Calculated properties

titanium interstitial in amorphous Ru70Ta30 (geometry-optimized from the largest cavities, site average) was studied in RPBE on r²SCAN geometries (remark: not checked against measurements; a learned potential made the glass; some hops end in hardly any well), where its solution energy at the saddle point of the lowest-barrier hop, relative to bulk Ti equals 0.80 eV.